Computed values

Ni2SrGe (space group R-3m)
functional: PET-OMat-S (machine-learned potential)
volume: 19.4 Å³ per atom